Calculated properties

Compound; System; Method; Mean density of states in a window of roughly ±0.4 eV centred on EF [states/eV per atom]; Largest local magnetic moment (spin contribution) [μB]; E_strain [meV/atom]; Longitudinal stress in uniaxial tension (+) or compression (−) [GPa]; lab value
B2 MnPd; +2% uniaxial strain along [001], other dimensions held; PBEsol; 0.586; 3.813; 0.815; 1.351; unstrained MnPd (CuAuI type, P4/mmm): ordered moment 4.4 μB (for Mn, 298 K, neutron diffraction)